Calculated properties

antipolar o-ZrO2 (201) film (Pbca, freestanding, 12 cation layers thick), indexed on a 10.1 × 5.3 × 5.1 Å cell, bare by r²SCAN+rVV10 (remark: not checked against measurements) → effective co-ordination number of cation layer 1, counting inwards from each face and averaging the two 4.8, effective co-ordination number of cation layer 2, counting inwards from each face and averaging the two 6.5, effective co-ordination number of cation layer 3, counting inwards from each face and averaging the two 6.8, effective co-ordination number of cation layer 4, counting inwards from each face and averaging the two 6.8, effective co-ordination number of cation layer 5, counting inwards from each face and averaging the two 6.8, effective co-ordination number of cation layer 6, counting inwards from each face and averaging the two 6.9